Simulation summary

SnCuGeO5 [C2/c] by r2SCAN -> mean distance from the Cu site to its 5 nearest neighbours 2.304 Å